Simulation summary

Nb₄N₃ (I4/mmm), Mo interstitial migration by r²SCAN (remark: not checked against measurements; a lower path may be missing) => activation energy for migration in three dimensions 2.62 eV, solution energy at the highest saddle point, relative to bulk Mo 9.86 eV
gaseous InF2Br, name: bromodifluoroindium by binary-encounter-Bethe (BEB) theory on G0W0 levels//ωB97X-D3(BJ) (remark: this method missed its lab check) => maximum total electron-impact ionization cross section 9.83 Å²
CO₂* on CO-precovered Ir(211), 7.3 CO nm⁻², 1.09 nm² cell by rev-vdW-DF2 (remark: the layer rearranges into a lower form than its reference) => d_min(O–Ir), adsorbate O to surface Ir 2.12 Å, d_min(C–Ir), adsorbate C to surface Ir 2.03 Å, adsorbate O–C bond length 1.27 Å
substitutional F on the O site in amorphous In-Zn-O (In:Zn = 1:3) by DD-PBE0 (remark: a learned potential made the glass; not checked against measurements; a lower hop is often missed; one hop doesn't show how mobile it is) => standard deviation over sites of the lowest single-hop barrier for F migration, charge +1 0.49 eV
non-crystalline InGaZnO₄, O atom (bonded to 1 Ga and 3 Zn; to 1 Ga and 2 Zn without the defect; 2.87 Å from the defect) at interstitial H (charge +1; as a hydroxyl; nearest metals In at 2.5 Å, Zn at 2.5 Å, Zn at 2.5 Å, Ga at 2.8 Å and Zn at 3.1 Å) by HSE06 on r2SCAN geometries (remark: such values missed their lab check; a learned potential made the glass) => ¹⁷O quadrupole coupling C_Q (eQV_zz/h) 3.89 MHz
Ru(0001) surface with a monolayer of hydrogen adsorbed at fcc hollow sites, Cl atom (bonded to Al; one of 2 alike) of intact adsorbed AlMeCl2, coverage 0.99 per nm² by PBEsol ΔSCF on r2SCAN+rVV10 geometries (remark: its lab check passed, but had no case like this) => EB(Cl 2p3/2) (EF = 0, calibrated to one experimental line) 198.02 eV
ligand exchange [WO(OH)₃(H₂O)₂] + C₆H₆O₂ → [WO(C₆H₄O₂)(OH)(H₂O)₂] + 2 H₂O in water, ligand, in any protonation state: catecholate by ωB97M-V/SMD//B3LYP-D4 with 12 explicit outer waters (remark: not checked against measurements, and ωB97M-V/SMD's mean absolute error on binding constants is 2.5 log units) => common logarithm of the reaction equilibrium constant at 25 °C 5.0, standard molar Gibbs energy of reaction at 25 °C -28.7 kJ mol⁻¹
glassy Al₃O₃N, reaction Al-O + HBr → Al-Br + H-O of one molecule with one Al-O bond, at one 1.76 Å bond picked as typical, with the attacked Al bonded to 2 O and 2 N, and the leaving O to 3 Al at angles of 93° and 137° to the bond by r2SCAN+rVV10 (remark: a learned potential made the glass; other bonds change too; the attacked bond doesn't fully break) => zero-point energy correction to the transition-state energy relative to the free gas and the empty glass 0.04 eV, ZPVE contribution to the reaction energy ΔEr (w.r.t. the gas-phase reactant and guest-free glass) 0.17 eV